We ran ωB97M-V/SMD//B3LYP-D4 on hydrolytic Ti–N bond cleavage with H$_{3}$O⁺ in acidic aqueous solution (oxidised titanium nitride surface modelled as a TiF$_{3}$-NHTi(OH)$_{3}$ cluster) (3 further explicit waters, etchant at 1 mol/L, hydrolysis) (remark: this method missed its lab check; the metal has fewer neighbors than in many solids, so may react far more easily than its film; the metal may hold too few waters; ωB97M-V's barriers on metals are below measured ones; forms with a further bridge, which can be much lower, were left out) and found that its ΔG‡ component at 25 °C from the electronic energy in vacuum is 90.4 kJ/mol, its continuum solvation component of the Gibbs free energy barrier at 25 °C is -36.4 kJ/mol, its zero-point correction to the Gibbs free energy barrier at 25 °C is -15.1 kJ/mol, its thermal enthalpy part of the Gibbs energy barrier at 25 °C is -0.9 kJ/mol and its −TΔS‡ at 25 °C is 2.0 kJ/mol. When the breaking of the Ga-O bond by aqueous F⁻ in gallium silicate modeled as the cluster Ga(OH)$_{2}$(H$_{2}$O)-OSi(OH)$_{3}$ (3 further explicit waters, etchant at 1 mol/L, a path on which the metal first binds the new group) is calculated with ωB97M-V/SMD//B3LYP-D4 (remark: this method missed its lab check; the metal has fewer neighbors than in many solids, so may react far more easily than its film; the metal may hold too few waters; ωB97M-V's barriers on metals are below measured ones; forms with a further bridge, which can be much lower, were left out), the ΔG‡ component at 25 °C from the electronic energy in vacuum is 77.1 kJ/mol, the continuum solvation component of the Gibbs free energy barrier at 25 °C is -7.6 kJ/mol, the zero-point correction to the Gibbs free energy barrier at 25 °C is -19.4 kJ/mol, the thermal enthalpy part of the Gibbs energy barrier at 25 °C is -3.4 kJ/mol and the −TΔS‡ at 25 °C is 7.5 kJ/mol. We ran ωB97M-V/SMD//B3LYP-D4 on SiCN etching in water (cluster Si(CH$_{3}$)(NH$_{2}$)$_{2}$-NHSiH$_{3}$, Si-N bond broken by 2 HF) (3 further explicit waters, etchant at 1 mol/L, its parts already together, associative path) (remark: this method missed its lab check; probably overstates the barrier, as another protonated group would leave first; ωB97M-V's Si-N barriers are far below those from measured etch rates) and found that its ΔG‡ component at 25 °C from the electronic energy in vacuum is 37.4 kJ/mol, its continuum solvation component of the Gibbs free energy barrier at 25 °C is 1.6 kJ/mol, its zero-point correction to the Gibbs free energy barrier at 25 °C is -2.0 kJ/mol, its thermal enthalpy part of the Gibbs energy barrier at 25 °C is -3.6 kJ/mol and its −TΔS‡ at 25 °C is 7.5 kJ/mol. We ran ωB97M-V/SMD//B3LYP-D4 on the Si(OH)$_{3}$-CH$_{2}$F cluster (modelling a low-k film, as deposited or after a plasma) undergoing H$_{3}$O⁺-assisted hydrolysis of its Si-C bond in water (3 further explicit waters, etchant at 1 mol/L, associative path) (remark: this method missed its lab check; probably too high, as the hydronium must stay beside the bond) and found that its ΔG‡ component at 25 °C from the electronic energy in vacuum is 105.5 kJ/mol, its continuum solvation component of the Gibbs free energy barrier at 25 °C is 30.0 kJ/mol, its zero-point correction to the Gibbs free energy barrier at 25 °C is 1.4 kJ/mol, its thermal enthalpy part of the Gibbs energy barrier at 25 °C is -2.3 kJ/mol and its −TΔS‡ at 25 °C is 56.3 kJ/mol.